First-principles data

Crystal, Symmetry, Case, Theory, Remark, (0/-1) charge transition level above the VBM at -2% biaxial strain in the (001) plane [eV]
alpha-quartz GeO2, P3_121, "N substitutional on O adjacent to an Y substitutional on Ge, ground-state structure at each charge state q", HSE06, the pair may not be bound; the supercell may bias an open shell's anisotropy; its two charges lie on unlike sites or axes; a charge isn't stable at this strain; not checked against measurements, 3.507